Computed values

methylated amorphous SiO$_{2}$ with 2.8 Si-CH$_{3}$/nm² and 1.4 OH/nm² (model of SiOCH), reaction O-H* + MoO2Cl2 → O-MoO2Cl* + HCl at a full inhibitor layer of trimethoxy(propyl)silane (bound by Si(nPr)(OMe)3 + H* → SiC5H13O2* + CH4O; 0.7 per nm²), in-plane cell area 1.45 nm² / HSE06-D3(BJ)//r2SCAN+rVV10 (remark: not checked against measurements; one patch of a glass that a learned potential made; the slab may have a lower form) / transition-state energy (relative to the separated reactants) 0.48 eV / activation barrier (from the adsorbed state) 1.03 eV / reaction energy (from the separated reactants to the adsorbed products) -0.23 eV / reaction energy (from the separated reactants to the separated products) 0.16 eV
clean (0001) facet of Ru, reaction RuO4 → RuO3* + O* at a full inhibitor layer of (dimethylamino)trimethylsilane (bound by SiMe3(NMe2) → SiC5H14N* + ½ H2; 1.9 per nm²), less one molecule per cell,, in-plane cell area 1.57 nm² / optB88-vdW//r2SCAN+rVV10 (remark: not checked against measurements; an unconfirmed saddle) / transition-state energy (relative to the separated reactants) -4.95 eV / shift of the transition-state energy by the inhibitor (inhibited less uninhibited surface, each at its best site) -0.39 eV
clean (111) facet of Cu, reaction Ru(chd)(CO)3 → Ru(chd)(CO)2* + CO* (Ru(chd)(CO)3 = tricarbonyl(1,3-cyclohexadiene)ruthenium), in-plane cell area 0.88 nm² / optB88-vdW//r2SCAN+rVV10 (remark: r2SCAN+rVV10 missed its lab check on barriers) / transition-state energy (relative to the separated reactants) -0.49 eV
a-Al$_{2}$O$_{3}$ with a surface OH coverage of 7.2 per nm², reaction Mo(C6H6)2 → Mo(C6H6)* + C6H6 at a full inhibitor layer of bis(dimethylamino)dimethylsilane (bound by SiMe2(NMe2)2 + H* → SiC4H12N* + C2H7N; 1.8 per nm²), in-plane cell area 1.11 nm² / rev-vdW-DF2//r2SCAN+rVV10 (remark: not checked against measurements; a structure isn't fully relaxed; from a constrained structure, not a true saddle; one patch of a glass that a learned potential made; the slab has a lower form) / transition-state energy (relative to the separated reactants) 1.17 eV / shift of the transition-state energy by the inhibitor (inhibited less uninhibited surface, each at its best site) 0.10 eV
amorphous SiBCN with 8% H (modelled as Si28B24N54C8H10), reaction Si-N + H2O → Si-OH + H-N of one molecule with one Si-N bond, mean over 3 typical bonds / r2SCAN+rVV10 (remark: barely checked against measurements; the glass is a bond-switching model; this glass's gap and easiest reactions may be those of defects; probably about 0.2 eV too low, to judge by coupled cluster on molecules; many such bonds gave no path; at some sites the attacked bond doesn't fully break) / transition-state energy (relative to the free gas and the empty glass) 1.99 eV
bare W(110), reaction WCl5 → WCl4* + Cl* at a full inhibitor layer of bis(dimethylamino)dimethylsilane (bound by SiMe2(NMe2)2 → SiC4H12N* + C2H6N*; 1.3 per nm²), less one molecule per cell,, 1.48 nm² cell / optB88-vdW//r2SCAN+rVV10 (remark: not checked against measurements; from a constrained structure, not a true saddle) / transition-state energy (relative to the separated reactants) -5.84 eV
bare Mo(110), reaction [C6H5N]H* + MoOF4 → [C6H5N]MoOF3* + HF at a full inhibitor layer of aniline (bound by aniline → C6H6N* + ½ H2; 2.6 per nm²), 1.54 nm² cell / r2SCAN+rVV10 (remark: not checked against measurements) / transition-state energy (relative to the separated reactants) 0.05 eV / reaction energy (from the separated reactants to the adsorbed products) -1.01 eV / reaction energy (from the separated reactants to the separated products) -0.31 eV
hydrogen-covered silicon (001)-2×1 surface containing nonrebonded SB steps, reaction Cl(g) + H* → HCl(g) (abstraction by a radical) at a surface Si atom at a step's edge, in-plane supercell area 4.73 nm² / HSE06-D3(BJ)//r2SCAN+rVV10 (remark: r2SCAN+rVV10 missed its lab check on barriers; a barrierless path may exist; other bonds change too) / transition-state energy (relative to the separated reactants) -0.75 eV / reverse barrier (from the adsorbed products) 0.66 eV